| Compound | Space group | Functional | Result |
|---|---|---|---|
| rhombohedral BaNiMo2O8 | R-3 | r2SCAN+U | band-gap shift per unit pressure -45.5 meV/GPa; theoretical band gap volume deformation potential 2.13 eV; theoretical direct-gap volume deformation potential aV 1.49 eV; relative change in magnetic moment per unit volumetric strain, (dM/M)/(dV/V) 0.00; bulk modulus under hydrostatic loading 46.9 GPa |
| monoclinic Ni4Pd3Pt2 | C2/m | r2SCAN | orbital-resolved DOS at EF for Ni 3d (eV⁻¹ per Ni atom) 1.06; orbital-resolved DOS at EF for Pd 4d (eV⁻¹ per Pd atom) 0.50; orbital-resolved DOS at EF for Pt 5d (eV⁻¹ per Pt atom) 0.46 |
| monoclinic La8PdAg2 | C2/m | r2SCAN | formation energy -0.2 eV per atom |
| tetragonal HfTi3Mn2 | P4/mmm | r2SCAN | DOS at the Fermi level (SOC included) 1.25 per eV per atom; cohesive energy with SOC 4.43 eV per atom |
| monoclinic Rb2SiO3 | P2_1/c | r2SCAN shifted to the HSE06 gap | long-wavelength refractive index 1.57; high-frequency dielectric constant 2.45; 589 nm refractive index 1.58; optical birefringence (λ → ∞) 0.009; double refraction for 589 nm light 0.009; Abbe's number 62 |
| tetragonal ScTi2SnC | P4/mmm | r2SCAN | formation energy -0.7 eV per atom |
| Sc3ZrPd4 | R-3m | r2SCAN | Sc 3d electron count per atom (filled states) 1.7; DOS-weighted average of E − EF over occupied Sc 3d states -2.44 eV; Zr 4d electron count per atom (filled states) 3.0; DOS-weighted average of E − EF over occupied Zr 4d states -2.65 eV; Pd 4d electron count per atom (filled states) 9.3; DOS-weighted average of E − EF over occupied Pd 4d states -3.77 eV |
| hexagonal BaAlSi | P6_3/mmc | r2SCAN | Bader volume averaged over Ba sites 29.4 Å3; Bader volume averaged over Al sites 15.7 Å3; Bader volume averaged over Si sites 38.6 Å3 |